formula	symmetry	method	u_rms of Se along c at 298 K [Å]	298 K rms displacement ⟨u_⊥c²⟩^(1/2) of selenium atoms [Å]
Dy3CuSnSe7	P6_3, no. 173	r2SCAN meta-GGA	0.111	0.100